Y5SiTe5 (C2/m); HSE (remark: doubtful: it includes the strain energy of another functional's geometry); formation energy -1.56 eV/atom
AuPd2Pt9 (P4/mmm, tetragonal), Zn_Pt center (site 3 of 4), 1 out of 36; r2SCAN+rVV10; density of states within about 0.4 eV of the Fermi level 1.301 states/eV per atom
Mo3VNb (C2/c, monoclinic), Fe_Mo center (next to 7 Mo, 6 Nb and 1 V), 1 out of 18; GGA-PBEsol; substitution energy 0.64 eV
TiKS2 (R3m, rhombohedral); PET-OMAD-S (machine-learned potential); formation energy -1.42 eV/atom
IrV2C(11-20) surface (R3m, rhombohedral), 4.2 Å thin film; r²SCAN; mean distance to the nearest neighbour 2.072 Å; distance between the film's outermost nuclei 2.911 Å; shortest distance between two atoms 1.941 Å
AgYBaTe3 (Cmcm, orthorhombic); HSE; calculated band gap 1.43 eV
Hg3Y(0001) surface (P6_3/mmc, hexagonal), 9.7 Å thin film; r2SCAN+SOC (remark: doubtful: it includes the strain energy of another functional's geometry); surface energy 0.81 J/m2
Cr3Mo4 (Cmmm, orthorhombic), Pb_Mo center (14-fold site), 1 out of 16; OFR2; density of states within about 0.4 eV of the Fermi level 0.938 states/eV per atom
AlCo2Mo (Fm-3m, cubic), neutral Mo_Co center, simulation box of 32 atoms; GGA-PBEsol; mean outward shift of the defect site's first shell of neighbours 0.047 Å; largest shift of a host atom 0.069 Å
KOsOBr4 (C2/m), sheet, 1 layer; rVV10 (remark: doubtful); net magnetic moment 0.00 μB/atom
Cd2RbCsAs2 (P4mm, tetragonal); GGA-PBEsol; elastic constant C44 9.47 GPa; Poisson's ratio (Hill average) 0.237; longitudinal speed of sound in a polycrystal 2.695 km/s; transverse speed of sound in a polycrystal 1.583 km/s; elastic Debye temperature 168.6 K
Zn2Hg2CdTe5 (P1, triclinic), Al_Zn center (site 2 of 2), 1 out of 6; GGA-PBEsol; calculated gap between filled and empty levels 0.000 eV